First-principles data

compound, symmetry, method, calculated band gap [eV], experimental value
Zn2SeTe, P-4m2, DFT (PBE), 1.02, "ZnSe0.5Te0.5 (alloy, F-43m): band gap 2.3 eV"